Relaxed structures from a DFT study of a free-standing 0.22 nm thick (110) film of Os2Al3 (I4/mmm); 1 atomic layer

They can include metastable forms, forms that only their symmetry keeps from distorting, and reference structures, such as a clean host or a free molecule. Many lattices were held, and may come from another functional.

A film (3 Al and 2 Os atoms), relaxed in PBEsol:
5
Lattice="4.3928 0 0 2.1964 7.0801 0 0 0 15" pbc="T T F"
Al 2.214 4.357 7.23
Os 4.41 5.963 7.204
Al 4.409 2.677 7.302
Os 2.214 1.252 7.615
Al 2.214 7.019 7.976

A film (3 Al and 2 Os atoms), relaxed in PBEsol:
5
Lattice="4.3928 0 0 2.1964 7.0801 0 0 0 15" pbc="T T F"
Al 0 0 7.5
Os 2.196 1.215 7.5
Al 4.393 2.769 7.5
Al 2.196 4.311 7.5
Os 4.393 5.865 7.5

A film (3 Al and 2 Os atoms), relaxed in r2SCAN:
5
Lattice="4.3928 0 0 2.1964 7.0801 0 0 0 15" pbc="T T F"
Al 2.213 4.349 7.217
Os 4.409 5.978 7.177
Al 4.41 2.679 7.325
Os 2.213 1.253 7.66
Al 2.215 7.011 7.949

A film (3 Al and 2 Os atoms, net moment 2.5 μB), relaxed in r2SCAN:
5
Lattice="4.3928 0 0 2.1964 7.0801 0 0 0 15" pbc="T T F"
Os 2.214 1.234 7.345
Al 4.41 2.702 7.327
Al 2.214 4.39 7.33
Os 4.41 5.86 7.332
Al 0.017 0.002 7.994
